1. gaseous YCl3(PMe3)⁻, doublet, anion of: trichloro(trimethylphosphine)yttrium: ωB97X-D3(BJ) Hirshfeld spin population on the PMe3 ligand 0.19